RPBE on r2SCAN geometries gives the recoil ejection of Cl from the surface of initially clean Si(100)-p(2×2) (asymmetric dimers) with 13.5 Cl/nm² added (Cl recoil perpendicular to and away from the surface, outermost site, 1 Cl–Si surface bond, cell area 1.18 nm², 0 K) (remark: the same calculation in r2SCAN missed its lab check on differences between elements' cohesive energies) a frozen-atom removal energy (to take neutral Cl far away with every atom frozen) of 4.05 eV.